We ran transition-state theory on ωB97M-V//r2SCAN+rVV10 on the reaction BuCCH → C6H9* + H* (by C-H scission; BuCCH = 1-hexyne) on a-HfO2 with an OH site density of 6.7 sites/nm² (1.19 nm² cell, gas at 10 Pa) (remark: r2SCAN+rVV10 missed its lab check on sticking probabilities; one patch of a glass that a learned potential made; with estimated vibrations) and found that its log10 of the rate constant from the adsorbed state in s⁻¹ at 250 °C is -0.7.
When the reaction [C5H9O2]* + Hf(NMe2)4 → NMe2* + [C5H9O2]Hf(NMe2)3 (Hf(NMe2)4 = tetrakis(dimethylamido)hafnium) at a full inhibitor layer of pivalic acid (bound by tBuCOOH + OH* → C5H9O2* + H2O; 2.8 per nm²) on a-SiO2 with an OH site density of 4.1 sites/nm² (1.45 nm² cell, gas at 10 Pa) is calculated with transition-state theory on ωB97M-V//r2SCAN+rVV10 (remark: not checked against measurements; an unconfirmed saddle; one patch of a glass that a learned potential made; the slab has a lower form; with estimated vibrations), the log10 of the rate constant from the adsorbed state in s⁻¹ at 250 °C is -6.3.
We ran transition-state theory on optB88-vdW//r2SCAN+rVV10 on the reaction [C4H10N]* + Ru(EtCp)2 → EtCp* + [C4H10N]Ru(EtCp) (Ru(EtCp)2 = bis(ethylcyclopentadienyl)ruthenium) at a full inhibitor layer of butylamine (bound by BuNH2 → C4H10N* + ½ H2; 6.1 per nm²), less one molecule per cell, on clean (111) surface of copper (1.48 nm² cell, gas at 10 Pa) (remark: not checked against measurements; a higher saddle may lie on the way; an inhibitor lifts off the surface, over an unknown barrier; from a constrained structure, not a true saddle; includes a rearrangement of the surface; the reference layer relaxed to a lower form; the top may be a constrained point on the way into the layer; with estimated vibrations) and found that its log10 of the rate constant from the adsorbed state in s⁻¹ at 250 °C is -10.5.
When the reaction Mo(CO)6 → MoC6O6(NH2)* (in which the surface's Si-N bond parts, with what it took from the surface in brackets) at a full inhibitor layer of acetylacetone (enol) (bound by Hacac + NH2* → C5H7O2* + NH3; 3.4 per nm²), less one molecule per cell, on amorphous Si3N4 with 4.3 NH2 and 4.3 NH per nm² (1.16 nm² cell, gas at 10 Pa) is calculated with transition-state theory on HSE06-D3(BJ)//r2SCAN+rVV10 (remark: not checked against measurements; an unconfirmed saddle; its edge-sharing tetrahedra may be unusually reactive; one patch of a glass that a learned potential made; the slab has a lower form; with estimated vibrations), the log10 of the rate constant from the adsorbed state in s⁻¹ at 250 °C is -4.3.
We ran transition-state theory on rev-vdW-DF2//r2SCAN+rVV10 on the reaction SiMe2(C2H4CF3)(NMe2) → SiMe2(C2H4CF3)* + NMe2* (SiMe2(C2H4CF3)(NMe2) = (dimethylamino)dimethyl(3,3,3-trifluoropropyl)silane) on amorphous Al2O3 with 7.2 OH per nm² (1.11 nm² cell, gas at 10 Pa) (remark: this method missed its lab check on sticking probabilities; crowded by its periodic images; one patch of a glass that a learned potential made; other bonds change too; the slab has a lower form; with estimated vibrations) and found that its log10 of the rate constant from the adsorbed state in s⁻¹ at 250 °C is -3.3.
When the reaction Hf(OtBu)4 → Hf(OtBu)3* + OtBu* (Hf(OtBu)4 = tetrakis(tert-butoxo)hafnium) at a full inhibitor layer of butanethiol (bound by BuSH → C4H9* + S* + ½ H2; 2.7 per nm²) on bare W(110) (1.48 nm² cell, gas at 10 Pa) is calculated with transition-state theory on optB88-vdW//r2SCAN+rVV10 (remark: not checked against measurements; the inhibitors move aside, over an unknown barrier; with estimated vibrations), the log10 of the rate constant from the adsorbed state in s⁻¹ at 250 °C is -21.9.
We ran transition-state theory on optB88-vdW//r2SCAN+rVV10 on the reaction HfCp(NMe2)3 → C11H22HfN3* + H* (by C-H scission; HfCp(NMe2)3 = (cyclopentadienyl)tris(dimethylamido)hafnium) at a full inhibitor layer of acetylacetone (enol) (bound by Hacac → C5H7O2* + ½ H2; 2.5 per nm²), less one molecule per cell, on bare Ru(0001) (1.57 nm² cell, gas at 10 Pa) (remark: not checked against measurements; with estimated vibrations) and found that its log10 of the rate constant from the adsorbed state in s⁻¹ at 250 °C is 3.4.
We ran transition-state theory on rev-vdW-DF2//r2SCAN+rVV10 on the reaction SiMe3(NEt2) → C7H18NSi* + H* (by C-H scission, with the H going to the surface's N; SiMe3(NEt2) = (diethylamino)trimethylsilane) on clean (100)-oriented TiN surface (1.16 nm² cell, gas at 10 Pa) (remark: this method missed its lab check on sticking probabilities; with estimated vibrations) and found that its log10 of the rate constant from the adsorbed state in s⁻¹ at 250 °C is 1.9.
When the reaction [C5H4N]* + Mo(NtBu)2(NMe2)2 → NMe2* + [C5H4N]Mo(NtBu)2(NMe2)* (Mo(NtBu)2(NMe2)2 = bis(tert-butylimido)bis(dimethylamido)molybdenum) at a full inhibitor layer of pyridine (bound by pyridine → C5H4N* + ½ H2; 4.6 per nm²) on clean (110) surface of molybdenum (1.54 nm² cell, gas at 10 Pa) is calculated with transition-state theory on rev-vdW-DF2//r2SCAN+rVV10 (remark: not checked against measurements; from a constrained structure, not a true saddle; with estimated vibrations), the log10 of the rate constant from the adsorbed state in s⁻¹ at 250 °C is -40.0.
When the reaction HfCp2Me2 → Hf(C5H5)2Me* + Me* (with one of the surface's OH pulled off it and onto the Hf in the product's settled form, so that the unit has no bond to the surface; HfCp2Me2 = bis(cyclopentadienyl)dimethylhafnium) on Cu native-oxide surrogate, Cu2O(100) with 5.6 bridging OH per square nanometer (1.43 nm² cell, gas at 10 Pa) is calculated with transition-state theory on optB88-vdW//r2SCAN+rVV10 (remark: r2SCAN+rVV10 missed its lab check on sticking probabilities; with estimated vibrations), the log10 of the rate constant from the adsorbed state in s⁻¹ at 250 °C is 1.2.
We ran transition-state theory on optB88-vdW//r2SCAN+rVV10 on the reaction B2H6 → B2H5* + H* (opening one of the surface's Si-Si bonds) on Si(110), with one H on each top Si atom (1.25 nm² cell, gas at 10 Pa) (remark: r2SCAN+rVV10 missed its lab check on sticking probabilities; with estimated vibrations) and found that its log10 of the rate constant from the adsorbed state in s⁻¹ at 250 °C is -13.5.
We ran transition-state theory on HSE06-D3(BJ)//r2SCAN+rVV10 on the reaction O-[C3H9Si]* + MoO2Cl2 → O-MoOCl2(O[C3H9Si])* at a full inhibitor layer of (dimethylamino)trimethylsilane (bound by SiMe3(NMe2) + H* → SiC3H9* + C2H7N; 2.5 per nm²) on a-Si2N2O with mixed termination (1.7 NH2 + 3.4 OH + 3.4 NH per nm²) (1.18 nm² cell, gas at 10 Pa) (remark: not checked against measurements; its edge-sharing tetrahedra may be unusually reactive; one patch of a glass that a learned potential made; the slab has a lower form; with estimated vibrations) and found that its log10 of the rate constant from the adsorbed state in s⁻¹ at 400 °C is -2.4.
We ran transition-state theory on optB88-vdW//r2SCAN+rVV10 on the reaction RuCp2 → Ru(C5H5)* + C5H5* (RuCp2 = bis(cyclopentadienyl)ruthenium) on amorphous WO3 with 4.1 OH/nm² (model of the native oxide on W) (1.46 nm² cell, gas at 10 Pa) (remark: r2SCAN+rVV10 missed its lab check on sticking probabilities; an upper limit; from a constrained structure, not a true saddle; one patch of a glass that a learned potential made; with estimated vibrations) and found that its log10 of the rate constant from the adsorbed state in s⁻¹ at 250 °C is -20.3.
We ran transition-state theory on optB88-vdW//r2SCAN+rVV10 on the reaction O-H* + Mo(NtBu)2(NMe2)2 → O-Mo(NtBu)(NHtBu)(NMe2)2* (Mo(NtBu)2(NMe2)2 = bis(tert-butylimido)bis(dimethylamido)molybdenum) on Mo native oxide, modeled as a-MoO3 with 4.1 OH/nm² (1.46 nm² cell, gas at 10 Pa) (remark: r2SCAN+rVV10 missed its lab check on sticking probabilities; a lower path may exist; an electron probably moves on adsorption; its electronic state is in doubt; one patch of a glass that a learned potential made; the adsorbed molecule is an ion; with estimated vibrations) and found that its log10 of the rate constant from the adsorbed state in s⁻¹ at 250 °C is 5.6.